Simulation summary

Calculations on Zr vacancy in Zr4Al3 in P6/mmm with PBEsol + transition-state theory with r²SCAN vibrations (remark: the same calculation in r2SCAN missed its lab check on diffusion in compounds) yield a base-10 logarithm of the c-axis defect diffusivity in cm²/s at 300 °C of -5.0.
Calculations on Si-substituted ZrO2 (monoclinic, P21/c) with a Si cation fraction of 18.8% (cell and ions relaxed to zero stress, single Zr26Si6O64 SQS cell) with HSE06 (remark: not checked against measurements; a more distorted form of the stress-free monoclinic phase is lower) yield an ε_∞ (mean) of 4.31.